Simulation summary

PBEsol predicts that RuZn₃ (P6₃/mmc, #194) (remark: without LO-TO splitting) has a maximum zone-center phonon frequency (no LO-TO splitting) of 249 cm⁻¹. HISS+SOC gives K2ZnPbO4 (P2/m) (remark: without LO-TO splitting) a maximum zone-center phonon frequency (no LO-TO splitting) of 568 cm⁻¹. HSE06 predicts that NiIr₂ScB (P4/mmm, #123) has a volume of 13.1 A^3/atom. r2SCAN predicts that Mg4SSeTe2 (R3m) has an electron effective mass of 0.24 m0. LDA predicts that W₄Ti (R3̄m, #166) has an electronic density of states near the Fermi level (within about 0.2 eV) of 0.416 states/eV per atom. PBEsol gives Sn₂Au (Fm3̄m, #225) (remark: doubtful) an average Fermi velocity of 9.556 10⁵ m/s. r2SCAN+rVV10 predicts that AlMn₃ (Fm3̄m, #225) (remark: not the ground state; doubtful) has a volume of 14.4 A^3/atom. PET-MAD-S 1.6 (machine-learned potential) predicts that ScTlCl₂F₄ (C2/m, #12) has a bulk modulus B0 of 26 GPa.